Simulation summary

| Formula | System | Theory | Remark | Average ICOHP of the Br-Sn bonds for added Br coordinated to 2 Sn [eV] | ICOBI_avg (Br–Sn) for added Br with 2 Br–Sn bonds |
|---|---|---|---|---|---|
| initially bare rutile SnO2(110), after replacing 4.7 O per nm² by 2 Br each | 1.29 nm² cell | r²SCAN+rVV10 | from a provisional projection; sensitive to the slab's thickness | -3.63 | 0.50 |